DFT results

Calculations on ZrCo₂Si₂ in #139 (+0.75% shear deformation between [100] and [001]) with DFT-LDA yield a density of states N(E) averaged over approximately EF ± 0.2 eV of 0.519 states/eV per atom.

With WC, we obtain for Mo₂W₃N₅ in #8 a density of states N(E) averaged over approximately EF ± 0.2 eV of 0.511 states/eV per atom.

Calculations on Al₅NbTi₂ in #25 with WC yield a density of states N(E) averaged over approximately EF ± 0.2 eV of 0.501 states/eV per atom.

Calculations on In₄NPAs₂ in #160 (uniaxially strained by -1.5% along [0001]) with DFT (PBE) yield a density of states N(E) averaged over approximately EF ± 0.2 eV of 0.095 states/eV per atom, an energy relative to the unstrained structure of 1.767 meV atom⁻¹ and a tension-positive uniaxial stress of -1.461 GPa.

Calculations on Ni₂Pd₂SiGe₃ in #6 with DFT (PBEsol) yield a density of states N(E) averaged over approximately EF ± 0.2 eV of 0.325 states/eV per atom.

With revPBE, we obtain for B2 RuTa in Pm-3m a density of states N(E) averaged over approximately EF ± 0.2 eV of 1.556 states/eV per atom and a ⟨vF⟩ of 3.341 10⁵ m/s.

Calculations on Y₂La₂Si₃ in #187 (at p = 3 GPa) with DFT (PBE) yield a density of states N(E) averaged over approximately EF ± 0.2 eV of 0.980 states/eV per atom.

Calculations on alpha-Ta2C in P-3m1 (-1% biaxial strain in the (0001) plane) with DFT (PBEsol) yield a density of states N(E) averaged over approximately EF ± 0.2 eV of 0.229 states/eV per atom, an energy relative to the unstrained structure of 5.422 meV atom⁻¹ and a ⟨σ∥⟩ (tension positive) of -5.939 GPa.

With DFT-LDA, we obtain for Co₃IrSi₄ in #6 a density of states N(E) averaged over approximately EF ± 0.2 eV of 0.488 states/eV per atom, a spin polarisation near the Fermi level of -12.31 % and a maximum local spin moment of 0.181 μB.

Calculations on NbBiSe₄ in #65 with revPBE (remark: doubtful) yield a density of states N(E) averaged over approximately EF ± 0.2 eV of 0.273 states/eV per atom.

Calculations on MoN in #194 with DFT (PBEsol) yield a density of states N(E) averaged over approximately EF ± 0.2 eV of 0.380 states/eV per atom and a total-energy difference E − E_P63mc of 10.44 meV atom⁻¹.

With DFT (PBE), we obtain for Sn₂Ni₂CuAg₃ in #115 (biaxially strained by +1.6% in the (001) plane) a density of states N(E) averaged over approximately EF ± 0.2 eV of 0.430 states/eV per atom.

With DFT (PBE), we obtain for Ag₃Ir₃Sb₂ in #99 a density of states N(E) averaged over approximately EF ± 0.2 eV of 0.471 states/eV per atom.

Calculations on TaSiCSn in #25 (at p = 5 GPa) with r2SCAN meta-GGA yield a density of states N(E) averaged over approximately EF ± 0.2 eV of 0.502 states/eV per atom and a ⟨vF⟩ of 4.081 10⁵ m/s.

With DFT-LDA, we obtain for BiTe in #166 a density of states N(E) averaged over approximately EF ± 0.2 eV of 0.600 states/eV per atom and a ⟨vF⟩ of 12.06 10⁵ m/s.

With DFT (PBEsol), we obtain for Ni₆PtCo in #25 a density of states N(E) averaged over approximately EF ± 0.2 eV of 1.479 states/eV per atom, a spin polarisation near the Fermi level of -74.78 % and a maximum local spin moment of 1.890 μB.

Calculations on zinc-blende NbN with DFT (PBEsol) yield a density of states N(E) averaged over approximately EF ± 0.2 eV of 0.673 states/eV per atom, a ⟨vF⟩ of 3.739 10⁵ m/s and a relative energy (rocksalt phase = 0) of 332.8 meV atom⁻¹.

Calculations on TiZrN₂ in #166 with r2SCAN meta-GGA yield a density of states N(E) averaged over approximately EF ± 0.2 eV of 0.337 states/eV per atom.

With DFT (PBE), we obtain for PtHfS₂Te₂ in #6 (biaxially strained by -2% in the (001) plane) a density of states N(E) averaged over approximately EF ± 0.2 eV of 0.211 states/eV per atom.

Calculations on face-centered cubic Ti (uniaxially strained by +0.8% along [110]) with r2SCAN meta-GGA yield a density of states N(E) averaged over approximately EF ± 0.2 eV of 1.518 states/eV per atom and a ⟨vF⟩ of 3.650 10⁵ m/s.

With r²SCAN+rVV10, we obtain for PtTe₂ in #164 a density of states N(E) averaged over approximately EF ± 0.2 eV of 0.392 states/eV per atom.

With DFT (PBE), we obtain for ScTe₂Sb₃Se in #160 (biaxially strained by -2% in the (101̄0) plane) (remark: doubtful) a density of states N(E) averaged over approximately EF ± 0.2 eV of 0.180 states/eV per atom.

With SCAN, we obtain for In₃Au₂Sb in #160 (ε_biax = -2.25% in the (0001) plane, all other strains zero) a density of states N(E) averaged over approximately EF ± 0.2 eV of 0.316 states/eV per atom.

With DFT (PBEsol), we obtain for LaB6 in Pm-3m a density of states N(E) averaged over approximately EF ± 0.2 eV of 0.130 states/eV per atom, a Voigt–Reuss–Hill shear modulus of 134.7 GPa, an E_Hill of 323.6 GPa, an elastic tensor component C11 of 489.5 GPa, an elastic tensor component C12 of 26.02 GPa and an elastic tensor component C44 of 92.14 GPa. In experiments on it, the Young's modulus is 400 GPa, the C11 is 453.3 GPa (single crystal, 300 K, sound velocity), the C12 is 18 GPa (single crystal, 200 K, ultrasonic) and the C44 is 90.1 GPa (single crystal, 300 K, sound velocity).

With PBE+D2, we obtain for B20 MnSi a density of states N(E) averaged over approximately EF ± 0.2 eV of 0.621 states/eV per atom, a spin polarisation near the Fermi level of -51.34 % and a maximum local spin moment of 0.988 μB. As measured, it has an ordered moment of 0.4 μB (B20, for Mn, approximate, helical ordered state).

With WC, we obtain for In3GaP4 in Cmmm a density of states N(E) averaged over approximately EF ± 0.2 eV of 0.527 states/eV per atom.

Calculations on Al₄CuAg in #123 with DFT (PBEsol) yield a density of states N(E) averaged over approximately EF ± 0.2 eV of 0.306 states/eV per atom.

With DFT (PBE), we obtain for InCa in #221 (uniaxially strained by +2% along [111]) a density of states N(E) averaged over approximately EF ± 0.2 eV of 0.505 states/eV per atom, a ⟨vF⟩ of 8.711 10⁵ m/s, an energy relative to the unstrained structure of 2.392 meV atom⁻¹ and a tension-positive uniaxial stress of 1.366 GPa.

With r2SCAN meta-GGA, we obtain for ZnMnTe₂ in #166 a density of states N(E) averaged over approximately EF ± 0.2 eV of 0.434 states/eV per atom, a ⟨vF⟩ of 5.384 10⁵ m/s, a spin polarisation near the Fermi level of 13.11 % and a maximum local spin moment of 4.000 μB.

With DFT (PBE), we obtain for AlCuAgPt in #47 a density of states N(E) averaged over approximately EF ± 0.2 eV of 0.376 states/eV per atom and a ⟨vF⟩ of 6.931 10⁵ m/s.

With DFT (PBEsol), we obtain for Ni₄GePt in #187 a density of states N(E) averaged over approximately EF ± 0.2 eV of 1.319 states/eV per atom.

With DFT (PBE), we obtain for Al₆PtNi in #187 a density of states N(E) averaged over approximately EF ± 0.2 eV of 0.486 states/eV per atom.